Calculated properties

With BEEF-vdW, we obtain for CrLiGe2O6 (0 0 1) [C2/c] (slab thickness = 10.2 Å) an electron affinity χ of 5.44 eV.